Computed values

NiInF6 in R-3 was studied in r²SCAN, where its cell parameter a equals 5.076 Å and its cell parameter along the c axis equals 13.74 Å.
Within r²SCAN, W4Mo3 in C2/m is found to have a cell parameter a of 18.15 Å, a unit-cell parameter b of 4.476 Å and a cell parameter along the c axis of 2.736 Å.
Se substituting for P in Ga4PAs2Sb in Amm2 (1 in 4) was studied in r²SCAN, where its cell parameter a equals 4.085 Å, its unit-cell parameter b equals 8.160 Å, its cell parameter along the c axis equals 11.55 Å, its average bond length at the dopant site (4 nearest neighbors) equals 2.610 Å and its volumetric strain based on volume per atom equals 2.062 %.
Within r²SCAN, Sr2Au3Ga6 in P31m is found to have a cell parameter a of 7.875 Å and a cell parameter along the c axis of 4.371 Å.